Calculated properties

formula, symmetry, system, measured, theory, remark, net magnetization [μ_B/atom]
FeNb2Ta3, "Cmmm, no. 65", -, -, DFT (PBEsol), -, 0.03
BiCaMnO6Sr, "Cm, no. 8", -, -, AM05, -, 0.30
Cr3B2, P4/mbm, "(101) surface, 6.3 Å film", -, DFT (PBEsol), doubtful, 0.13
Fe5GaIr2Ni4, "P1, no. 1", -, -, r2SCAN meta-GGA, -, 1.56
GdP, Fm-3m, "(001) surface, 11.3 Å film", -, DFT (PBEsol), -, 3.50
K3ReH6, Fm-3m, "(110) surface, 6.0 Å film", -, HSE06 hybrid DFT, -, 0.20
CoFe10Pd, "C2/m, no. 12", -, -, HSE12s, -, 2.88
CuMn2Pb3Sc3, "Amm2, no. 38", -, -, N12, -, 0.68
CoRh(110) surface, "I4_1/amd, no. 141", d_slab = 5.1 Å, -, HSE06 hybrid DFT, -, 1.65
Cr2ScTe4, "C2/m, no. 12", -, -, PBEsol+SOC, -, 0.96
GeTiY(100) surface, "I4/mmm, no. 139", d_slab = 4.0 Å, -, HSE12, -, 0.67
TaMn2B4, Immm, "(010) surface, 4.7 Å film", -, vdW-DF2, -, 0.51
CrF6Ge2, "P-1, no. 2", "isolated sheet, layer count 2", -, LDA+U, -, 0.44
neptunyl fluoride, "R-3m, no. 166", "isolated sheet, layer count 2", -, HISS, -, 0.20
F6Mn2Sr, "C2/m, no. 12", -, -, DFT (PBEsol), not the ground state, 1.11
IrNi(10-10) surface, "R-3m, no. 166", d_slab = 5.3 Å, -, r2SCAN meta-GGA, -, 0.53
Ni3Pt(10-10) surface, "R-3m, no. 166", d_slab = 6.0 Å, -, DFT-LDA, -, 0.62
Cd2CuO8P2, "P-1, no. 2", -, -, r2SCAN+D3(BJ)-ATM, -, 0.08
GdScSb, P4/nmm, "(001) surface, 8.2 Å film", -, DFT (PBEsol), -, 2.20
AgCuF6(11-20) surface, "R-3, no. 148", d_slab = 10.5 Å, -, HSE06 hybrid DFT, -, 0.00
KCoCl3, -, "(10-10) film, about 12 Å thick (on the ordered crystal's own axes), with Cs for the outermost K", -, HISS, -, 0.60
CoNi2, -, "(0001) thin film, film thickness ~12 Å, {111}-oriented with respect to the parent cubic axes, Fe in place of the outermost Ni", -, BLYP, -, 1.62
C3Cr2Ti2(10-11) surface, "R-3m, no. 166", d_slab = 5.1 Å, -, DFT (PBEsol), -, 0.24
CrCo5, Cm, "(010) surface, 6.2 Å film", -, vdW-DF2, "doubtful: the cells may be in different spin or electronic states, so their differences needn't come from the stated change", 1.06
Co4Cu, "R-3m, no. 166", -, -, DFT (PBEsol), -, 1.27
C3FeLa3, "Cmcm, no. 63", -, -, r2SCAN meta-GGA, -, 0.23
NbS6V2, "Cm, no. 8", -, -, DFT (PBEsol), -, 0.25
nickel, "R-3m, no. 166", -, Ni (Fm-3m): saturation moment per atom = 0.604 μB (extrapolated to 0 K), HSE06 hybrid DFT, -, 0.82
CoFeMnPd(110) surface, "P4mm, no. 99", d_slab = 5.8 Å, -, HSE06 hybrid DFT, "doubtful: the cells may be in different spin or electronic states, so their differences needn't come from the stated change", 2.40
Ge2Mn12SiSn, "Fm-3, no. 202", -, -, DFT (PBEsol), -, 0.62
FMnRaSb(100) surface, "P4/nmm, no. 129", d_slab = 6.7 Å, -, r2SCAN meta-GGA, not the ground state, 0.92
Co3FeSc4(100) surface, "I4/mmm, no. 139", d_slab = 4.3 Å, -, DFT (PBEsol), -, 0.33